Computed values

| compound | symmetry | system | functional | remark | result |
|---|---|---|---|---|---|
| PbCr2Tl2O8 | R-3m | point defect Ge_Cr, 1 in every 4 substituted | MS-B86bl | doubtful: it includes the strain energy of another functional's geometry | substitution energy 3.91 eV |
| (001)-oriented NiPt3W surface | C2/c | film thickness 8.8 Å | hybrid DFT (HSE06) | - | work function 5.39 eV |
| RuYKH6 | F-43m | point defect V_Y^{0}, periodic cell with 72 atoms | r²SCAN+D3(BJ)-ATM | - | computed widest gap near the Fermi level 1.459 eV; computed gap between filled and empty levels 0.720 eV |
| Ga2Al4AsSb5 | Pmm2 | - | DFT (r2SCAN) | - | computed widest gap near the Fermi level 0.896 eV; computed gap between filled and empty levels 0.896 eV |
| PtRuCaSi2 | I-4m2 | point defect Ga_Si, 1 in every 10 substituted | DFT (r2SCAN) | - | lattice constant a 4.111 Å; lattice constant c 10.06 Å; mean distance from the doped site to its 5 nearest neighbours 2.505 Å; change in volume per atom 0.936 % |
| AlLa5Se8 | I-4 | - | DFT-PBEsol | - | lattice constant a 8.961 Å; lattice constant c 8.922 Å |
| (110)-oriented Ga2PBi surface | I-42d | film thickness 8.3 Å | PET-MAD-S 1.6 (machine-learned potential) | - | surface energy 0.52 J/m² |
| V4Al3 | I4/mmm | - | SevenNet-l3i5 (machine-learned potential) | - | formation energy -0.17 eV per atom |
| Ag3Te2 | P2 | - | DFT (r2SCAN) | - | density of states within about 0.4 eV of the Fermi level 0.474 states/eV per atom |
| (10-10)-oriented Sn3Mg6Ba2 surface | P-62m | film thickness 7.6 Å | hybrid DFT (HSE06) | - | computed band gap 0.00 eV |
| Ga5P3Se3 | Pm | point defect Cl_Se (3-fold site), 1 in every 9 substituted | PET-OMAD-S (machine-learned potential) | - | substitution energy 0.07 eV |
| MgTi2Mo | P4/mmm | (110) surface, 4.5 Å film | optPBE-vdW | - | density of states within about 0.2 eV of the Fermi level 1.200 states/eV per atom |
| Ca3Mg2Ag | P4/mmm | Zn substituting for Mg, 1 in 8 | vdW-DF-cx | doubtful: it includes the strain energy of another functional's geometry | substitution energy -0.03 eV |
| TiNbVSn | F-43m | (110) surface, 6.8 Å film | DFT (r2SCAN) | doubtful | density of states within about 0.2 eV of the Fermi level 0.636 states/eV per atom; spin polarisation near the Fermi level -42.90 %; largest spin moment on one atom 2.624 μB |
| SrLaAuSTe2 | Cmcm | Na substituting for Sr, 1 in 6 | DFT (r2SCAN) | doubtful: the cells may differ in a second way, such as a distortion that only some of them made, so their differences needn't come from the stated change | computed widest gap near the Fermi level 1.180 eV; computed gap between filled and empty levels 0.000 eV |
| AgNa2SbBr6 | R3 | point defect V_Br^{0} (site 1 of 2), vs. pure elements, 40 atoms/cell | DFT (LDA) | doubtful: it includes the strain energy of another functional's geometry | formation energy 2.89 eV |
| (11-20)-oriented Li2KAsBr6 surface | R-3 | film thickness 10.0 Å | hybrid DFT (HSE06) | - | electron affinity 3.82 eV |
| CrTiC | R3m | - | MACE-MPA-0 (machine-learned potential) | - | lowest optical phonon at the zone centre (negative if imaginary) 200.3 cm⁻¹ |
| ordered Ge2SbTe2.5Se0.5 | Pm | - | r²SCAN+rVV10 | - | volume 29.5 Å³ per atom |
| Zr3Mg | Pmmn | point defect Mg_i^{0}, periodic cell with 32 atoms | r²SCAN-L | - | density of states within about 0.4 eV of the Fermi level 1.041 states/eV per atom |
| (11-20)-oriented ThNa2F6 surface | P-31m | film thickness 8.4 Å | hybrid DFT (HSE06) | - | computed smallest direct gap 7.272 eV |
| Pd6TiSc | P4/mmm | point defect V_Pd^{0} (next to 8 Pd and 4 Ti), vs. pure elements, 32 atoms/cell | hybrid DFT (HSE06) | doubtful: it includes the strain energy of another functional's geometry | formation energy 2.16 eV |
| RbGaBiH | P3m1 | - | hybrid DFT (HSE06) | - | computed widest gap near the Fermi level 0.402 eV; computed gap between filled and empty levels 0.402 eV |
| Cr5B2Ge | I4/mcm | point defect V_B^{0}, vs. pure elements, 32 atoms/cell | MS-B86bl | doubtful: it includes the strain energy of another functional's geometry | formation energy 2.18 eV |